Bi3GaO6 (#36) / HSE06 with spin-orbit coupling where it matters, at 300 K / m*_DOS,e (HSE06): 1.22 mₑ
Pb6GeO8 (#216) / HSE06 with spin-orbit coupling where it matters, at 300 K / m*_DOS,e (HSE06): 1.33 mₑ
perovskite CaSnO3 / HSE06 with spin-orbit coupling where it matters, at 300 K / m*_DOS,e (HSE06): 0.39 mₑ
La4Bi2O9 (P1), carriers: electrons / HSE06 with spin-orbit coupling where it matters, at 300 K / m*_DOS,e (HSE06): 1.49 mₑ
RbPrTe4 (#125), carriers: electrons / HSE06 with spin-orbit coupling where it matters, at 300 K (remark: without spin-orbit coupling) / m*_DOS,e (HSE06): 2.05 mₑ
Sr3Sc4O9 (#146) / HSE06 with spin-orbit coupling where it matters, at 300 K / m*_DOS,e (HSE06): 0.77 mₑ
A-type Pr2O3 (P-3m1) / HSE06 with spin-orbit coupling where it matters, at 300 K (remark: without spin-orbit coupling) / m*_DOS,e (HSE06): 1.24 mₑ